- MgSeO₄ (Cmcm, No. 63), at the lattice parameters of MgMoO₄: HSE06 computed band gap 4.9 eV
- Au₂Y₃Si (P4/mmm, No. 123), at the lattice parameters of Y₃Au₂Ga: HSE03 computed band gap 0.0 eV